Task: estimate the DFT (r2SCAN) result for an O atom (neighbours Zn at 1.87 Å (which has 4 O), Zn at 1.93 Å (5 O), Ga at 1.95 Å (5 O); 2.6 Å from the defect) at interstitial H (charge -1; as H on metal; nearest metals Ga at 1.8 Å, In at 1.9 Å, Ga at 2.7 Å, Zn at 3.0 Å and In at 3.1 Å) in InGaZnO4 (amorphous) (remark: such values missed their lab check; a learned potential made the glass; usually not the lowest form at this charge).
Answer: nuclear quadrupole coupling constant C_Q of ¹⁷O 1.51 MHz and EFG asymmetry parameter η 0.81